{"formula": "monoclinic K2CdPuS4", "sg": "P2/m", "xc": "r²SCAN+rVV10", "site-projected magnetic moment of Pu [μ_B]": 4.05}